DFT-r2SCAN gives cubic SiC (3C, F-43m) doped with 7.6×10²⁰ cm⁻³ Te (1.56% of the C sites) (periodically repeated neutral dopants, lattice constants fixed at the undoped r2SCAN values, no SOC) (remark: the same calculation in HSE06 missed its lab check) a computed change in the gap between the host-like VBM and CBM on doping of -0.151 eV.
LAK on r2SCAN geometries predicts that heavily gallium-doped 4H-SiC (P6_3mc) with 1.56% carbon-site substitution (7.6×10²⁰ cm⁻³) (neutral dopants periodically arranged on hexagonal sites (4 Si neighbors, symmetry 3m), undoped lattice constants from r2SCAN, SOC omitted) (remark: not checked against measurements; another form is close in energy, and other methods may prefer it) has a computed change in the gap between the host-like VBM and CBM on doping of 0.114 eV.
DFT-r2SCAN predicts that ZnO (P63mc) at a doping level of 2.6×10²¹ cm⁻³ (6.25% substitution of Zn by Be) (periodically repeated neutral dopants, lattice constants fixed at the undoped r2SCAN values, no SOC) (remark: the same calculation in HSE06 missed its lab check) has a computed change in the gap between the host-like VBM and CBM on doping of 0.116 eV.
DFT-r2SCAN predicts that In2O3 (Ia-3) with W on 6.25% of the In sites (1.9×10²¹ cm⁻³) (periodic array of neutral dopants, site beside 6 O, at the undoped r2SCAN lattice, site symmetry 2, no spin-orbit coupling) (remark: the same calculation in HSE06 missed its lab check; another form is close in energy, and other methods may prefer it) has a computed change in the gap between the host-like VBM and CBM on doping of 0.163 eV.
DFT-r2SCAN predicts that ZnO (P63mc) at a doping level of 1.2×10²¹ cm⁻³ (2.78% substitution of Zn by Ti) (periodically repeated neutral dopants, lattice constants fixed at the undoped r2SCAN values, no SOC) (remark: the same calculation in HSE06 missed its lab check) has a computed change in the gap between the host-like VBM and CBM on doping of -0.021 eV.
DFT-r2SCAN predicts that ZnO (P63mc) at a doping level of 2.6×10²¹ cm⁻³ (6.25% substitution of Zn by Zr) (periodically repeated neutral dopants, lattice constants fixed at the undoped r2SCAN values, no SOC) (remark: the same calculation in HSE06 missed its lab check) has a computed change in the gap between the host-like VBM and CBM on doping of -0.156 eV.
DFT-r2SCAN predicts that GaAs (F-43m) with Zn replacing 3.7% of the Ga atoms (8.1×10²⁰ cm⁻³) (periodically repeated neutral dopants, lattice constants fixed at the undoped r2SCAN values, no SOC) (remark: the same calculation in HSE06 missed its lab check) has a computed change in the gap between the host-like VBM and CBM on doping of -0.031 eV.